Calculated properties

Calculations on AgBr (110) on top of Te3SeO8 (001), coincidence cell 2 with r2SCAN+rVV10 yield a work of separation of 0.250 J/m², a shortest distance across of 2.36 Å and an interface dipole of 1.03 eV.

Calculations on hexagonal close-packed Zn (spin polarization neglected) with r²SCAN yield a formation energy of 0.0 eV/atom.

With r2SCAN+rVV10 with HSE06 band edges, we obtain for the Ti (0001)/YOF (0001) interface, coincidence cell 2 (remark: this method failed a lab check: a barrier's change between two metals on one substrate) an electron barrier of 1.80 eV and a hole barrier of 4.86 eV.

Calculations on R-3m BaSiF6(11-20) on P63/mmc WSe2(0001) with r2SCAN+rVV10 with HSE06 band edges yield a valence offset (film less substrate) of -5.27 eV and a conduction offset (film less substrate) of 3.63 eV.

Calculations on P63/mmc Ti3Al(0001) on R-3m Ba3P2O8(0001) with r2SCAN+rVV10 with HSE06 band edges (remark: this method failed a lab check: a barrier's change between two metals on one substrate) yield an electron barrier of 1.51 eV and a hole barrier of 5.55 eV.

Calculations on Ca2AsI (10-14) on top of Si (110), coincidence cell 3 with r2SCAN+rVV10 yield a work of separation of 1.01 J/m², a shortest distance across of 2.41 Å and an interface dipole of -1.68 eV.

With r2SCAN+rVV10, we obtain for Cmcm AgCuS(010) on P41212 SiO2(100) a shortest distance across of 1.83 Å.

Calculations on MgAl2Se4 (0001) on a RbLaO2 (0001) substrate with r2SCAN+rVV10 with HSE06 band edges yield a valence offset (film less substrate) of -1.51 eV and a conduction offset (film less substrate) of -4.29 eV.

With r²SCAN, we obtain for a film of CdW on a-HfSiO4 (remark: a learned potential made the glass) a work function of the parted electrode of 3.88 eV and a unrelaxed work of separation of 0.443 J/m².

Calculations on ordered CdSe0.2S0.8 (I-4) with r²SCAN yield a shear modulus of 17 GPa and a Young's modulus of 46 GPa.

With r2SCAN+rVV10, we obtain for P63/mmc LaSeF(10-10) on Fm-3m CsF(100) a work of separation of 0.570 J/m², a shortest distance across of 2.44 Å and an interface dipole of 1.89 eV.

Calculations on monolayer ZrS3 on Mg(0001) with r2SCAN+rVV10 (remark: the sheet didn't stay whole) yield a unrelaxed work of separation of 1.71 J/m², a spacing of 2.23 Å, a work function of the contact of 3.82 eV and a change of vacuum level on adding the sheet of 0.942 eV.